DFT results

N4TiZr3 (space group Cmmm, no. 65) was studied in r2SCAN meta-GGA, where its formation energy from the elements equals -1.9 eV/atom.